First-principles data

| Compound | Symmetry | Theory | Result |
|---|---|---|---|
| TaNbCo2Si2 | P-4m2 | r²SCAN | cell parameter a 3.956 Å; c 5.596 Å; crystallographic density Dx 8.490 g cm⁻³; mean nearest-neighbor separation 2.423 Å; smallest first-neighbour distance of tantalum 2.424 Å; maximum first-shell bond length around tantalum 2.424 Å |
| InCuAuHf | F-43m | DFT-LDA | volume 17 A^3/atom |